| compound | space group | system | functional | hole effective mass (harmonic mean over directions) [mₑ] |
|---|---|---|---|---|
| AlAsSiS | P3m1 | +0.5% biaxial strain in the (0001) plane | optB88-vdW | 0.528 |
| GaInS₂ | P3m1 | - | TASK | 0.605 |